DFT results

La$_2$CoAg (P2$_1$/m, No. 11), -1.5% uniaxial strain along [010] / r²SCAN / a 5.925 Å / cell length b 4.478 Å / lattice constant c 8.170 Å / density 7.290 g/cc / avg. NN distance r$_{NN}$ 2.783 Å / d$_{min}$(La–first shell) 2.667 Å